RbMnCl2Br (space group I4/mcm)
functional: DD-r²SCANH
calculated widest gap near the Fermi level: 6.207 eV
calculated gap between filled and empty levels: 6.207 eV
largest spin moment on one atom: 4.569 μB